Computed values

tetragonal LaY3Sc4Pt8 (I4/mmm) | GGA-PBEsol (remark: doubtful) | formation energy referenced to the P4/mmm phases of YScPt2 and LaScPt2: 6.410 meV/atom